First-principles data

Calculations on a Zn atom (bonded to 4 O at 1.92 to 2.24 Å) in a-Ga-Zn-O (cation ratio Ga:Zn = 2:1) (quenched structure 5, no defects) with LAK on r2SCAN geometries (remark: such values missed their lab check; a learned potential made the glass) yield a quadrupole coupling C_Q of ⁶⁷Zn of 39.0 MHz.
Calculations on Mg migration in bulk Cu with r2SCAN (remark: this method missed its lab check) yield an energy of the substitutional Mg above the most stable state of Mg there of 0.00 eV and an energy of the pair of substitutional Mg and a vacancy on Cu sites above the most stable state of Mg there of 1.02 eV.